ligand-exchange pathway from RuCl4 + AlH(CH3)2 to RuHCl3 + Al(CH3)2Cl in the gas phase by collision theory for hard spheres 5 Å across (remark: not checked against measurements; no saddle was found, and the real rate may be far lower) → log10 of an upper bound on the rate constant in cm³ molecule⁻¹ s⁻¹ (100 °C, high-pressure limit) -9.5, log10 of an upper bound on the rate constant in cm³ molecule⁻¹ s⁻¹ (200 °C, high-pressure limit) -9.4, log10 of an upper bound on the rate constant in cm³ molecule⁻¹ s⁻¹ (300 °C, high-pressure limit) -9.4, log10 of an upper bound on the rate constant in cm³ molecule⁻¹ s⁻¹ (400 °C, high-pressure limit) -9.4
the gas-phase oxidative addition Rh(EtCp)(CO) + SiH2Cl2 → RhH(SiHCl2)(EtCp)(CO) by collision theory for hard spheres 5 Å across (remark: not checked against measurements; no saddle was found, and the real rate may be far lower; one step's saddle wasn't found in DFT; may be far slower at low pressure) → log10 of an upper bound on the rate constant in cm³ molecule⁻¹ s⁻¹ (100 °C, high-pressure limit) -9.6, log10 of an upper bound on the rate constant in cm³ molecule⁻¹ s⁻¹ (200 °C, high-pressure limit) -9.5, log10 of an upper bound on the rate constant in cm³ molecule⁻¹ s⁻¹ (300 °C, high-pressure limit) -9.5, log10 of an upper bound on the rate constant in cm³ molecule⁻¹ s⁻¹ (400 °C, high-pressure limit) -9.4
gas-phase ligand exchange Co(Me-amd)2 + AlCl3 → Co(Me-amd)Cl + Al(Me-amd)Cl2, Me-amd: N,N'-dimethylacetamidinate by collision theory for hard spheres 5 Å across (remark: not checked against measurements; no saddle was found, and the real rate may be far lower; the pair may be trapped as a complex) → log10 of an upper bound on the rate constant in cm³ molecule⁻¹ s⁻¹ (100 °C, high-pressure limit) -9.6, log10 of an upper bound on the rate constant in cm³ molecule⁻¹ s⁻¹ (200 °C, high-pressure limit) -9.6, log10 of an upper bound on the rate constant in cm³ molecule⁻¹ s⁻¹ (300 °C, high-pressure limit) -9.5, log10 of an upper bound on the rate constant in cm³ molecule⁻¹ s⁻¹ (400 °C, high-pressure limit) -9.5
the gas-phase abstraction RuH2(PF3)4 + NH2 → RuH(PF3)4 + NH3 by collision theory for hard spheres 5 Å across (remark: not checked against measurements; no saddle was found, and the real rate may be far lower; one step's saddle wasn't found in DFT) → log10 of an upper bound on the rate constant in cm³ molecule⁻¹ s⁻¹ (100 °C, high-pressure limit) -9.3, log10 of an upper bound on the rate constant in cm³ molecule⁻¹ s⁻¹ (200 °C, high-pressure limit) -9.2, log10 of an upper bound on the rate constant in cm³ molecule⁻¹ s⁻¹ (300 °C, high-pressure limit) -9.2, log10 of an upper bound on the rate constant in cm³ molecule⁻¹ s⁻¹ (400 °C, high-pressure limit) -9.1
ligand-exchange pathway from TaH2(CH3)Cl2 + AlH3 to TaH3Cl2 + AlH2(CH3) in the gas phase by collision-limit rate theory on r2SCAN-D4//ωB97X-D3(BJ) (remark: not checked against measurements; no saddle was found, and the real rate may be far lower; the pair may be trapped as a complex) → log10 of an upper bound on the rate constant in cm³ molecule⁻¹ s⁻¹ (100 °C, high-pressure limit) -9.4, log10 of an upper bound on the rate constant in cm³ molecule⁻¹ s⁻¹ (200 °C, high-pressure limit) -9.4, log10 of an upper bound on the rate constant in cm³ molecule⁻¹ s⁻¹ (300 °C, high-pressure limit) -9.3, log10 of an upper bound on the rate constant in cm³ molecule⁻¹ s⁻¹ (400 °C, high-pressure limit) -9.3
gas-phase ligand scrambling BH(CH3)2 + BH3 → 2 BH2CH3 by collision-limit rate theory on r2SCAN-D4//ωB97X-D3(BJ) (remark: not checked against measurements; no saddle was found, and the real rate may be far lower; the pair may be trapped as a complex) → log10 of an upper bound on the rate constant in cm³ molecule⁻¹ s⁻¹ (100 °C, high-pressure limit) -9.2, log10 of an upper bound on the rate constant in cm³ molecule⁻¹ s⁻¹ (200 °C, high-pressure limit) -9.2, log10 of an upper bound on the rate constant in cm³ molecule⁻¹ s⁻¹ (300 °C, high-pressure limit) -9.1, log10 of an upper bound on the rate constant in cm³ molecule⁻¹ s⁻¹ (400 °C, high-pressure limit) -9.1
protonolysis reaction RhCl3 + CH3CH(CH3)OH → Rh(CH3CH(CH3)O)Cl2 + HCl in the gas phase by collision-limit rate theory on PW6B95-D3(BJ)//ωB97X-D3(BJ) (remark: the same calculation in ωB97M-V missed its lab check on rates; no saddle was found, and the real rate may be far lower; a ground state's spin is unsure) → log10 of an upper bound on the rate constant in cm³ molecule⁻¹ s⁻¹ (100 °C, high-pressure limit) -12.2, log10 of an upper bound on the rate constant in cm³ molecule⁻¹ s⁻¹ (200 °C, high-pressure limit) -12.0, log10 of an upper bound on the rate constant in cm³ molecule⁻¹ s⁻¹ (300 °C, high-pressure limit) -11.9, log10 of an upper bound on the rate constant in cm³ molecule⁻¹ s⁻¹ (400 °C, high-pressure limit) -11.7
Rh(C2H4)(acac) + PH3 → RhH(C2H4)(acac)(PH2) (gas phase, oxidative addition), acac: acetylacetonate by collision theory for hard spheres 5 Å across (remark: not checked against measurements; no saddle was found, and the real rate may be far lower; may be far slower at low pressure) → log10 of an upper bound on the rate constant in cm³ molecule⁻¹ s⁻¹ (100 °C, high-pressure limit) -9.4, log10 of an upper bound on the rate constant in cm³ molecule⁻¹ s⁻¹ (200 °C, high-pressure limit) -9.3, log10 of an upper bound on the rate constant in cm³ molecule⁻¹ s⁻¹ (300 °C, high-pressure limit) -9.3, log10 of an upper bound on the rate constant in cm³ molecule⁻¹ s⁻¹ (400 °C, high-pressure limit) -9.3
ligand-exchange pathway from HfF4 + In(CH3)3 to Hf(CH3)F3 + In(CH3)2F in the gas phase by collision-limit rate theory on PW6B95-D3(BJ)//ωB97X-D3(BJ) (remark: not checked against measurements; no saddle was found, and the real rate may be far lower) → log10 of an upper bound on the rate constant in cm³ molecule⁻¹ s⁻¹ (100 °C, high-pressure limit) -21.7, log10 of an upper bound on the rate constant in cm³ molecule⁻¹ s⁻¹ (200 °C, high-pressure limit) -18.9, log10 of an upper bound on the rate constant in cm³ molecule⁻¹ s⁻¹ (300 °C, high-pressure limit) -17.2, log10 of an upper bound on the rate constant in cm³ molecule⁻¹ s⁻¹ (400 °C, high-pressure limit) -15.9
gas-phase reaction between CrO2Cl2 and SiCl3 yielding CrO2Cl and SiCl4 by abstraction by collision theory for hard spheres 5 Å across (remark: not checked against measurements; no saddle was found, and the real rate may be far lower; one step's saddle wasn't found in DFT) → log10 of an upper bound on the rate constant in cm³ molecule⁻¹ s⁻¹ (100 °C, high-pressure limit) -9.6, log10 of an upper bound on the rate constant in cm³ molecule⁻¹ s⁻¹ (200 °C, high-pressure limit) -9.5, log10 of an upper bound on the rate constant in cm³ molecule⁻¹ s⁻¹ (300 °C, high-pressure limit) -9.5, log10 of an upper bound on the rate constant in cm³ molecule⁻¹ s⁻¹ (400 °C, high-pressure limit) -9.5
gas-phase proton-transfer reaction Mo(OH)3Cl + H2O → Mo(OH)4 + HCl by collision-limit rate theory on r2SCAN-D4//ωB97X-D3(BJ) (remark: the same calculation in ωB97M-V missed its lab check on rates; no saddle was found, and the real rate may be far lower) → log10 of an upper bound on the rate constant in cm³ molecule⁻¹ s⁻¹ (100 °C, high-pressure limit) -18.8, log10 of an upper bound on the rate constant in cm³ molecule⁻¹ s⁻¹ (200 °C, high-pressure limit) -16.7, log10 of an upper bound on the rate constant in cm³ molecule⁻¹ s⁻¹ (300 °C, high-pressure limit) -15.2, log10 of an upper bound on the rate constant in cm³ molecule⁻¹ s⁻¹ (400 °C, high-pressure limit) -14.2
the gas-phase ligand exchange TaH3F2 + BH3 → TaH4F + BH2F by collision-limit rate theory on CCSD(T)//ωB97X-D3(BJ) (remark: not checked against measurements; no saddle was found, and the real rate may be far lower; the pair may be trapped as a complex) → log10 of an upper bound on the rate constant in cm³ molecule⁻¹ s⁻¹ (100 °C, high-pressure limit) -20.3, log10 of an upper bound on the rate constant in cm³ molecule⁻¹ s⁻¹ (200 °C, high-pressure limit) -17.7, log10 of an upper bound on the rate constant in cm³ molecule⁻¹ s⁻¹ (300 °C, high-pressure limit) -15.9, log10 of an upper bound on the rate constant in cm³ molecule⁻¹ s⁻¹ (400 °C, high-pressure limit) -14.7
gas-phase reaction Al(CH3CH(CH3)O)(CH3)2 + Si(NH2)(OSiH3)3 → Al(NHSi(OSiH3)3)(CH3)2 + CH3CH(CH3)OH, second reactant: a molecular model of an amino group on oxide; surface modeled: silicon oxynitride by collision-limit rate theory on PW6B95-D3(BJ)//ωB97X-D3(BJ) (remark: not checked against measurements; no saddle was found, and the real rate may be far lower; the pair has a much lower bound form, so the molecule may stay on the site instead; the new group bends back onto the metal, which a surface may not allow; the path was sought to a higher form of the product, so it may be slower) → log10 of an upper bound on the rate constant in cm³ molecule⁻¹ s⁻¹ (100 °C, high-pressure limit) -12.9, log10 of an upper bound on the rate constant in cm³ molecule⁻¹ s⁻¹ (200 °C, high-pressure limit) -12.4, log10 of an upper bound on the rate constant in cm³ molecule⁻¹ s⁻¹ (300 °C, high-pressure limit) -12.1, log10 of an upper bound on the rate constant in cm³ molecule⁻¹ s⁻¹ (400 °C, high-pressure limit) -11.9
ligand-exchange pathway from ScBr3 + GeH4 to ScHBr2 + GeH3Br in the gas phase by collision-limit rate theory on PW6B95-D3(BJ)//ωB97X-D3(BJ) (remark: not checked against measurements; no saddle was found, and the real rate may be far lower) → log10 of an upper bound on the rate constant in cm³ molecule⁻¹ s⁻¹ (100 °C, high-pressure limit) -28.9, log10 of an upper bound on the rate constant in cm³ molecule⁻¹ s⁻¹ (200 °C, high-pressure limit) -24.3, log10 of an upper bound on the rate constant in cm³ molecule⁻¹ s⁻¹ (300 °C, high-pressure limit) -21.3, log10 of an upper bound on the rate constant in cm³ molecule⁻¹ s⁻¹ (400 °C, high-pressure limit) -19.2
ligand-exchange pathway from InHCl2 + BH3 to InH2Cl + BH2Cl in the gas phase by collision-limit rate theory on PW6B95-D3(BJ)//ωB97X-D3(BJ) (remark: not checked against measurements; no saddle was found, and the real rate may be far lower) → log10 of an upper bound on the rate constant in cm³ molecule⁻¹ s⁻¹ (100 °C, high-pressure limit) -9.9, log10 of an upper bound on the rate constant in cm³ molecule⁻¹ s⁻¹ (200 °C, high-pressure limit) -9.7, log10 of an upper bound on the rate constant in cm³ molecule⁻¹ s⁻¹ (300 °C, high-pressure limit) -9.6, log10 of an upper bound on the rate constant in cm³ molecule⁻¹ s⁻¹ (400 °C, high-pressure limit) -9.5
ligand-exchange pathway from Nb(CH3)2F3 + Al(CH3)3 to Nb(CH3)3F2 + Al(CH3)2F in the gas phase by collision theory for hard spheres 5 Å across (remark: not checked against measurements; no saddle was found, and the real rate may be far lower) → log10 of an upper bound on the rate constant in cm³ molecule⁻¹ s⁻¹ (100 °C, high-pressure limit) -9.5, log10 of an upper bound on the rate constant in cm³ molecule⁻¹ s⁻¹ (200 °C, high-pressure limit) -9.5, log10 of an upper bound on the rate constant in cm³ molecule⁻¹ s⁻¹ (300 °C, high-pressure limit) -9.4, log10 of an upper bound on the rate constant in cm³ molecule⁻¹ s⁻¹ (400 °C, high-pressure limit) -9.4
ligand-exchange pathway from RuF5 + BCl3 to RuClF4 + BCl2F in the gas phase by collision theory for hard spheres 5 Å across (remark: not checked against measurements; no saddle was found, and the real rate may be far lower) → log10 of an upper bound on the rate constant in cm³ molecule⁻¹ s⁻¹ (100 °C, high-pressure limit) -9.6, log10 of an upper bound on the rate constant in cm³ molecule⁻¹ s⁻¹ (200 °C, high-pressure limit) -9.5, log10 of an upper bound on the rate constant in cm³ molecule⁻¹ s⁻¹ (300 °C, high-pressure limit) -9.5, log10 of an upper bound on the rate constant in cm³ molecule⁻¹ s⁻¹ (400 °C, high-pressure limit) -9.5
gas-phase ligand exchange Nb((CH3)3CN)(N(CH3)2)3 + Al(CH3)2Cl → Nb((CH3)3CN)(N(CH3)2)2Cl + Al(N(CH3)2)(CH3)2 by collision theory for hard spheres 5 Å across (remark: not checked against measurements; no saddle was found, and the real rate may be far lower; the pair may be trapped as a complex) → log10 of an upper bound on the rate constant in cm³ molecule⁻¹ s⁻¹ (100 °C, high-pressure limit) -9.6, log10 of an upper bound on the rate constant in cm³ molecule⁻¹ s⁻¹ (200 °C, high-pressure limit) -9.5, log10 of an upper bound on the rate constant in cm³ molecule⁻¹ s⁻¹ (300 °C, high-pressure limit) -9.5, log10 of an upper bound on the rate constant in cm³ molecule⁻¹ s⁻¹ (400 °C, high-pressure limit) -9.5
gas-phase silyl group transfer between YCl3 and SiH2Cl2 producing Y(SiHCl2)Cl2 and HCl by collision-limit rate theory on PBE0-D3(BJ)//ωB97X-D3(BJ) (remark: not checked against measurements; no saddle was found, and the real rate may be far lower; a species has a lower isomer; an atom bridges the metal and another atom in the product) → log10 of an upper bound on the rate constant in cm³ molecule⁻¹ s⁻¹ (100 °C, high-pressure limit) -30.4, log10 of an upper bound on the rate constant in cm³ molecule⁻¹ s⁻¹ (200 °C, high-pressure limit) -26.0, log10 of an upper bound on the rate constant in cm³ molecule⁻¹ s⁻¹ (300 °C, high-pressure limit) -23.1, log10 of an upper bound on the rate constant in cm³ molecule⁻¹ s⁻¹ (400 °C, high-pressure limit) -21.1
ligand-exchange pathway from TaHF4 + AlH3 to TaH2F3 + AlH2F in the gas phase by collision-limit rate theory on PW6B95-D3(BJ)//ωB97X-D3(BJ) (remark: not checked against measurements; no saddle was found, and the real rate may be far lower; the pair may be trapped as a complex) → log10 of an upper bound on the rate constant in cm³ molecule⁻¹ s⁻¹ (100 °C, high-pressure limit) -9.4, log10 of an upper bound on the rate constant in cm³ molecule⁻¹ s⁻¹ (200 °C, high-pressure limit) -9.4, log10 of an upper bound on the rate constant in cm³ molecule⁻¹ s⁻¹ (300 °C, high-pressure limit) -9.3, log10 of an upper bound on the rate constant in cm³ molecule⁻¹ s⁻¹ (400 °C, high-pressure limit) -9.3
ligand-exchange pathway from ZrH2F2 + AlH3 to ZrH3F + AlH2F in the gas phase by collision-limit rate theory on PBE0-D3(BJ)//ωB97X-D3(BJ) (remark: not checked against measurements; no saddle was found, and the real rate may be far lower; the pair may be trapped as a complex) → log10 of an upper bound on the rate constant in cm³ molecule⁻¹ s⁻¹ (100 °C, high-pressure limit) -16.9, log10 of an upper bound on the rate constant in cm³ molecule⁻¹ s⁻¹ (200 °C, high-pressure limit) -15.2, log10 of an upper bound on the rate constant in cm³ molecule⁻¹ s⁻¹ (300 °C, high-pressure limit) -14.1, log10 of an upper bound on the rate constant in cm³ molecule⁻¹ s⁻¹ (400 °C, high-pressure limit) -13.3
gas-phase proton-transfer reaction MoH(O)2Cl + H2 → MoH2(O)2 + HCl by collision-limit rate theory on ωB97M-V//ωB97X-D3(BJ) (remark: this method missed its lab check on rates; no saddle was found, and the real rate may be far lower) → log10 of an upper bound on the rate constant in cm³ molecule⁻¹ s⁻¹ (100 °C, high-pressure limit) -27.3, log10 of an upper bound on the rate constant in cm³ molecule⁻¹ s⁻¹ (200 °C, high-pressure limit) -23.3, log10 of an upper bound on the rate constant in cm³ molecule⁻¹ s⁻¹ (300 °C, high-pressure limit) -20.7, log10 of an upper bound on the rate constant in cm³ molecule⁻¹ s⁻¹ (400 °C, high-pressure limit) -18.9
gas-phase ligand exchange between YCl3 and Al(N(CH3)2)3 to form Y(N(CH3)2)Cl2 and Al(N(CH3)2)2Cl by collision-limit rate theory on ωB97M-V//ωB97X-D3(BJ) (remark: not checked against measurements; no saddle was found, and the real rate may be far lower; the pair may be trapped as a complex) → log10 of an upper bound on the rate constant in cm³ molecule⁻¹ s⁻¹ (100 °C, high-pressure limit) -12.1, log10 of an upper bound on the rate constant in cm³ molecule⁻¹ s⁻¹ (200 °C, high-pressure limit) -11.3, log10 of an upper bound on the rate constant in cm³ molecule⁻¹ s⁻¹ (300 °C, high-pressure limit) -10.8, log10 of an upper bound on the rate constant in cm³ molecule⁻¹ s⁻¹ (400 °C, high-pressure limit) -10.4
gas-phase ligand exchange Hf(N(CH3)2)4 + AlH(CH3)2 → HfH(N(CH3)2)3 + Al(N(CH3)2)(CH3)2 by collision-limit rate theory on r2SCAN-D4//ωB97X-D3(BJ) (remark: not checked against measurements; no saddle was found, and the real rate may be far lower; the pair may be trapped as a complex) → log10 of an upper bound on the rate constant in cm³ molecule⁻¹ s⁻¹ (100 °C, high-pressure limit) -10.0, log10 of an upper bound on the rate constant in cm³ molecule⁻¹ s⁻¹ (200 °C, high-pressure limit) -9.9, log10 of an upper bound on the rate constant in cm³ molecule⁻¹ s⁻¹ (300 °C, high-pressure limit) -9.8, log10 of an upper bound on the rate constant in cm³ molecule⁻¹ s⁻¹ (400 °C, high-pressure limit) -9.8
ligand-exchange pathway from VCl4 + BH3 to VHCl3 + BH2Cl in the gas phase by collision-limit rate theory on PW6B95-D3(BJ)//ωB97X-D3(BJ) (remark: not checked against measurements; no saddle was found, and the real rate may be far lower; a second search found a slower path, over a saddle) → log10 of an upper bound on the rate constant in cm³ molecule⁻¹ s⁻¹ (100 °C, high-pressure limit) -11.8, log10 of an upper bound on the rate constant in cm³ molecule⁻¹ s⁻¹ (200 °C, high-pressure limit) -10.8, log10 of an upper bound on the rate constant in cm³ molecule⁻¹ s⁻¹ (300 °C, high-pressure limit) -10.2, log10 of an upper bound on the rate constant in cm³ molecule⁻¹ s⁻¹ (400 °C, high-pressure limit) -9.7
the gas-phase protolysis Ni(OH)Cl + H2O → Ni(OH)2 + HCl by collision-limit rate theory on r2SCAN-D4//ωB97X-D3(BJ) (remark: the same calculation in ωB97M-V missed its lab check on rates; no saddle was found, and the real rate may be far lower) → log10 of an upper bound on the rate constant in cm³ molecule⁻¹ s⁻¹ (100 °C, high-pressure limit) -20.4, log10 of an upper bound on the rate constant in cm³ molecule⁻¹ s⁻¹ (200 °C, high-pressure limit) -18.1, log10 of an upper bound on the rate constant in cm³ molecule⁻¹ s⁻¹ (300 °C, high-pressure limit) -16.6, log10 of an upper bound on the rate constant in cm³ molecule⁻¹ s⁻¹ (400 °C, high-pressure limit) -15.6
ligand-exchange pathway from YCl3 + AlH(CH3)2 to YHCl2 + Al(CH3)2Cl in the gas phase by collision-limit rate theory on ωB97M-V//ωB97X-D3(BJ) (remark: not checked against measurements; no saddle was found, and the real rate may be far lower; the pair may be trapped as a complex) → log10 of an upper bound on the rate constant in cm³ molecule⁻¹ s⁻¹ (100 °C, high-pressure limit) -16.6, log10 of an upper bound on the rate constant in cm³ molecule⁻¹ s⁻¹ (200 °C, high-pressure limit) -14.9, log10 of an upper bound on the rate constant in cm³ molecule⁻¹ s⁻¹ (300 °C, high-pressure limit) -13.7, log10 of an upper bound on the rate constant in cm³ molecule⁻¹ s⁻¹ (400 °C, high-pressure limit) -12.9